[transition-state theory on r2SCAN+rVV10] methylated amorphous SiO2 (a model of SiOCH), with 2.8 Si-CH3 and 1.4 OH per nm², RuO4 adsorbed on a full inhibitor layer of butyltrihydroxysilane (bound by Si(nBu)(OH)3 → SiC4H11O3* + H*; 2.8 per nm²), 1.45 nm² cell (remark: not checked against measurements; one patch of a glass that a learned potential made; the slab may have a lower form; with estimated vibrations): Ea(molecular desorption, 250 °C) in the Arrhenius rate law = 0.41 eV, log10 of the attempt frequency for molecular desorption in s⁻¹ at 250 °C = 15.4, log10 of the rate constant for non-dissociative desorption in s⁻¹ at 150 °C = 10.5, log10 of the rate constant for non-dissociative desorption in s⁻¹ at 250 °C = 11.5, log10 of the rate constant for non-dissociative desorption in s⁻¹ at 350 °C = 12.1
[transition-state theory on r2SCAN+rVV10] amorphous HfO2 with 6.7 OH per nm², benzoic acid adsorbed, 1.19 nm² cell (remark: not checked against measurements; one patch of a glass that a learned potential made): Ea(molecular desorption, 250 °C) in the Arrhenius rate law = 1.69 eV, log10 of the attempt frequency for molecular desorption in s⁻¹ at 250 °C = 18.6, log10 of the rate constant for non-dissociative desorption in s⁻¹ at 150 °C = -1.5, log10 of the rate constant for non-dissociative desorption in s⁻¹ at 250 °C = 2.3, log10 of the rate constant for non-dissociative desorption in s⁻¹ at 350 °C = 4.9, log10 of the rate constant for non-dissociative desorption in s⁻¹ at 450 °C = 6.8
[transition-state theory on r2SCAN+rVV10] bare Cu(111), butanethiol adsorbed, 0.88 nm² cell: Ea(molecular desorption, 250 °C) in the Arrhenius rate law = 1.06 eV, log10 of the attempt frequency for molecular desorption in s⁻¹ at 250 °C = 17.3, log10 of the rate constant for non-dissociative desorption in s⁻¹ at 150 °C = 4.6, log10 of the rate constant for non-dissociative desorption in s⁻¹ at 250 °C = 7.0, log10 of the rate constant for non-dissociative desorption in s⁻¹ at 350 °C = 8.7, log10 of the rate constant for non-dissociative desorption in s⁻¹ at 450 °C = 9.8
[transition-state theory on rev-vdW-DF2//r2SCAN+rVV10] Ru (0001), bare, MoO2Cl2 adsorbed on a full inhibitor layer of butylphosphonic acid (bound by BuPO3H2 → PC4H10O3* + ½ H2; 5.7 per nm²), 1.57 nm² supercell (remark: not checked against measurements; the adsorbed precursor is ionized, so this holds only at about one per cell; the reference layer relaxed to a lower form; with estimated vibrations): Ea(molecular desorption, 400 °C) in the Arrhenius rate law = 0.71 eV, log10 of the rate constant for non-dissociative desorption in s⁻¹ at 250 °C = 9.5, log10 of the rate constant for non-dissociative desorption in s⁻¹ at 400 °C = 11.1, log10 of the rate constant for non-dissociative desorption in s⁻¹ at 550 °C = 12.1
[transition-state theory on ωB97M-V//r2SCAN+rVV10] non-crystalline Si3N4 with 4.3 surface NH2 and 4.3 surface NH per square nanometer, HfCl4 adsorbed on a full inhibitor layer of 1,2-ethanedithiol (bound by ethanedithiol + NH2* → C2H5S2* + NH3; 3.4 per nm²), less one molecule per cell,, 1.16 nm² supercell (remark: not checked against measurements; one patch of a glass that a learned potential made; the reference layer relaxed to a lower form; the slab has a lower form; with estimated vibrations): Ea(molecular desorption, 250 °C) in the Arrhenius rate law = 1.41 eV, log10 of the rate constant for non-dissociative desorption in s⁻¹ at 150 °C = 0.6, log10 of the rate constant for non-dissociative desorption in s⁻¹ at 250 °C = 3.8, log10 of the rate constant for non-dissociative desorption in s⁻¹ at 350 °C = 6.0
[transition-state theory on r2SCAN+rVV10] amorphous Al2O3 with 7.2 OH/nm², bis(ethylbenzene)molybdenum adsorbed on a full inhibitor layer of butylphosphonic acid (bound by BuPO3H2 + OH* → PC4H10O3* + H2O; 5.4 per nm²), 1.11 nm² supercell (remark: not checked against measurements; crowded by its periodic images; one patch of a glass that a learned potential made; the reference layer relaxed to a lower form; the slab has a lower form; with estimated vibrations): Ea(molecular desorption, 250 °C) in the Arrhenius rate law = 0.66 eV, log10 of the attempt frequency for molecular desorption in s⁻¹ at 250 °C = 18.4, log10 of the rate constant for non-dissociative desorption in s⁻¹ at 150 °C = 10.5, log10 of the rate constant for non-dissociative desorption in s⁻¹ at 250 °C = 12.1, log10 of the rate constant for non-dissociative desorption in s⁻¹ at 350 °C = 13.1
[transition-state theory on optB88-vdW//r2SCAN+rVV10] W (110), bare, dichlorobis(cyclopentadienyl)hafnium adsorbed on a full inhibitor layer of butanethiol (bound by BuSH → C4H9* + S* + ½ H2; 2.7 per nm²), 1.48 nm² supercell (remark: not checked against measurements; with estimated vibrations): Ea(molecular desorption, 250 °C) in the Arrhenius rate law = 0.93 eV, log10 of the rate constant for non-dissociative desorption in s⁻¹ at 150 °C = 6.6, log10 of the rate constant for non-dissociative desorption in s⁻¹ at 250 °C = 8.7, log10 of the rate constant for non-dissociative desorption in s⁻¹ at 350 °C = 10.1
[transition-state theory on rev-vdW-DF2//r2SCAN+rVV10] Mo (110), bare, H2 adsorbed on a full inhibitor layer of hexanethiol (bound by HexSH → C6H13* + S* + ½ H2; 2.6 per nm²), 1.54 nm² supercell (remark: r2SCAN+rVV10 missed its lab check on layers' densities and losses): Ea(molecular desorption, 250 °C) in the Arrhenius rate law = 0.00 eV, log10 of the rate constant for non-dissociative desorption in s⁻¹ at 150 °C = 12.3, log10 of the rate constant for non-dissociative desorption in s⁻¹ at 250 °C = 12.3, log10 of the rate constant for non-dissociative desorption in s⁻¹ at 350 °C = 12.3, log10 of the rate constant for non-dissociative desorption in s⁻¹ at 450 °C = 12.3